* N_O defect in a-Ga-Zn-O (Ga/Zn = 5/1), Fermi level at the conduction band minimum, against ½N2 and ½O2: HSE06 (remark: a learned potential made the glass; not checked against measurements, and a related check on crystals missed) formation energy spread (1σ) over sites at charge +1 0.47 eV, formation energy spread (1σ) over sites at charge -1 0.22 eV
* Cl_i defect in amorphous In-Ga-Zn oxide, cation ratio In:Ga:Zn = 2:1:1, Fermi level at the conduction band minimum, against ½Cl2: HSE06 (remark: a learned potential made the glass; not checked against measurements) formation energy spread (1σ) over sites at charge -1 0.53 eV
* oxygen interstitial (O_i) in amorphous In-Ga oxide with In:Ga = 1:2, Fermi level at the conduction band minimum, against ½O2: DD-PBE0 (remark: a learned potential made the glass; not checked against measurements, and a related check on crystals missed) formation energy spread (1σ) over sites at charge -2 0.30 eV
* hydrogen interstitial (H_i) in amorphous In-Sn oxide with In:Sn = 1:1, Fermi level at the conduction band minimum, against ½H2: r²SCAN (remark: a learned potential made the glass; not checked against measurements; some of its traps are shallow in r2SCAN, and may ionise in a larger cell) formation energy spread (1σ) over sites at charge -1 0.29 eV
* O-site F dopant in amorphous InGaZnO (In/Ga/Zn = 5/1/3), Fermi level at the conduction band minimum, against ½F2 and ½O2: HISS (remark: a learned potential made the glass; not checked against measurements; some sites trap no further electrons) formation energy spread (1σ) over sites at charge +1 0.38 eV
* oxygen vacancy (V_O) in amorphous indium yttrium oxide with In:Y = 5:1, Fermi level at the conduction band minimum, against ½O2: HISS (remark: a learned potential made the glass; not checked against measurements; some of its traps are shallow in r2SCAN, and may ionise in a larger cell; at some sites another trap is over 1 eV lower) formation energy spread (1σ) over sites at charge 0 1.03 eV
* H interstitial in amorphous SnO<sub>2</sub>, Fermi level at the conduction band minimum, against ½H2: r²SCAN (remark: a learned potential made the glass; not checked against measurements) formation energy spread (1σ) over sites at charge +1 0.28 eV, std. dev. of ΔE<sub>f</sub> among defect sites (charge state -1, only hydride sites kept at -1) 0.59 eV
* H_i defect in amorphous In-Si-Zn oxide, cation ratio In:Si:Zn = 3:1:2, Fermi level at the conduction band minimum, against ½H2: HISS (remark: a learned potential made the glass; not checked against measurements) formation energy spread (1σ) over sites at charge +1 0.32 eV, std. dev. of ΔE<sub>f</sub> among defect sites (charge state -1, only hydride sites kept at -1) 0.47 eV
* oxygen vacancy (V_O) in amorphous indium tin oxide with In:Sn = 5:1, Fermi level at the conduction band minimum, against ½O2: HSE06 (relaxed in HSE06) (remark: a learned potential made the glass; not checked against measurements) formation energy spread (1σ) over sites at charge +2 0.67 eV
* an O vacancy holding one H in amorphous Al-Sn-Zn oxide (Al:Sn:Zn = 1:2:4), Fermi level at the conduction band minimum, against ½O2 and ½H2: r²SCAN (remark: a learned potential made the glass; not checked against measurements; some of its traps are shallow in r2SCAN, and may ionise in a larger cell; at some sites another trap is over 1 eV lower) formation energy spread (1σ) over sites at charge -1 0.61 eV
* H_i defect in amorphous In-Ga-Mg oxide, cation ratio In:Ga:Mg = 1:1:1, Fermi level at the conduction band minimum, against ½H2: DD-PBE0 (remark: a learned potential made the glass; not checked against measurements; some of its traps are shallow in r2SCAN, and may ionise in a larger cell) formation energy spread (1σ) over sites at charge -1 0.41 eV
* an O vacancy in amorphous In-Ga-Zn oxide (In:Ga:Zn = 2:1:2), Fermi level at the conduction band minimum, against ½O2: HSE06 (remark: a learned potential made the glass; not checked against measurements) formation energy spread (1σ) over sites at charge +2 0.58 eV